Computed values

| Formula | Space group | System | Theory | Remark | Energy relative to the P4/mmm ordering [meV per atom] |
|---|---|---|---|---|---|
| NbTaSrLi₂O₇ | #107 | - | PBE | doubtful: it includes the strain energy of another functional's geometry | -0.496 |
| Ni₃CoSi₈ | #74 | - | r²SCAN | - | -2.816 |
| PbCsBr₂I | #74 | Imma order | PBEsol | - | 0.943 |
| Zr3TiN4 | I4/mmm | - | LDA | doubtful: it includes the strain energy of another functional's geometry | 2.975 |
| TeSe | #63 | - | PET-MAD-S 1.6 (machine-learned potential) | - | -20.76 |
| ScYN₂ | #74 | - | PBEsol | - | -17.83 |
| ordered LiBr₀.₅Cl₀.₅ | #227 | - | PBEsol+D3 | doubtful: it includes the strain energy of another functional's geometry | -5.563 |
| Sn3PbSeS3 | Imma | - | r²SCAN+rVV10+SOC | doubtful: it includes the strain energy of another functional's geometry | -5.067 |